Calculated properties

When an isolated Cu adatom on Ir(100) is calculated with RPBE (remark: the same calculation in r2SCAN+rVV10 missed its lab check on metal adatoms), the energy of adsorption from the free atom (negative for stable adsorption) is -3.401 eV. When a single Ru adatom on Cu(100) with 0.25 ML Ga substituted into the top layer is calculated with PBEsol (remark: the same calculation in r2SCAN+rVV10 missed its lab check on metal adatoms; the added element's arrangement is assumed), the energy of adsorption from the free atom (negative for stable adsorption) is -4.747 eV. When a single Ru adatom on Rh(111) with both in-plane lattice constants reduced by 3% is calculated with r2SCAN+rVV10 (remark: this method missed its lab check on metal adatoms; the slab's magnetism may be an artefact), the energy of adsorption from the free atom (negative for stable adsorption) is -4.521 eV. We ran PBEsol on a single Cu adatom on Ru(0001) with 0.25 ML Co substituted into the top layer (remark: the same calculation in r2SCAN+rVV10 missed its lab check on metal adatoms; the added element's arrangement is assumed) and found that its energy of adsorption from the free atom (negative for stable adsorption) is -3.613 eV. When the W monomer on a monolayer of Nb strained pseudomorphically to Mo(110) is calculated with RPBE (remark: the same calculation in r2SCAN+rVV10 missed its lab check on metal adatoms; the added element's arrangement is assumed), the energy of adsorption from the free atom (negative for stable adsorption) is -5.131 eV. We ran RPBE on a single Mo adatom on one layer of pseudomorphic Pd on W(110) (remark: the same calculation in r2SCAN+rVV10 missed its lab check on metal adatoms; functionals disagree on its spin; the added element's arrangement is assumed) and found that its energy of adsorption from the free atom (negative for stable adsorption) is -2.149 eV. When a single Cu adatom on Ta(110) with 0.25 ML W substituted into the top layer is calculated with r2SCAN+rVV10 (remark: this method missed its lab check on metal adatoms; the added element's arrangement is assumed), the energy of adsorption from the free atom (negative for stable adsorption) is -4.115 eV. When a single Cl adatom on bare NiSi(010), in the setting Pnma, whose b is the shortest axis is calculated with RPBE (remark: not checked against measurements; probably depends on the cell's size; the thin slab distorts; the surface is metastable, as it has a lower form), the energy of adsorption from the free atom (negative for stable adsorption) is -3.340 eV. We ran r2SCAN+rVV10 on a single C adatom on monolayer MoS2 (remark: not checked against measurements; the adatom is metastable, as it's lower once it enters or rearranges the surface) and found that its energy of adsorption from the free atom (negative for stable adsorption) is -2.262 eV. When a single indium adatom on the hydrogen-terminated (111) surface of silicon (one hydrogen atom per top-layer atom) is calculated with HSE06+D3(BJ)//r2SCAN+rVV10 (remark: the same calculation in r2SCAN+rVV10 missed its lab check on metal adatoms; a lower site between the capping atoms may have been missed; D3's coefficients switch near this geometry), the energy of adsorption from the free atom (negative for stable adsorption) is -0.953 eV. When a single Co adatom on Co(0001) under 1.5% of biaxial compression is calculated with r2SCAN+rVV10 (remark: this method missed its lab check on metal adatoms), the energy of adsorption from the free atom (negative for stable adsorption) is -3.956 eV.